Simulation summary

With r2SCAN+rVV10, we obtain for Mo at the In position in cubic InP [F$\bar{4}$3m, cubic] a distance from the Mo atom to its nearest neighbour, P (charge +1) of 2.39 Å, a displacement of the Mo atom from the lattice site (charge +1) of 0.05 Å, a distance from the Mo atom to its nearest neighbour, P (charge -1) of 2.34 Å and a displacement of the Mo atom from the lattice site (charge -1) of 0.00 Å.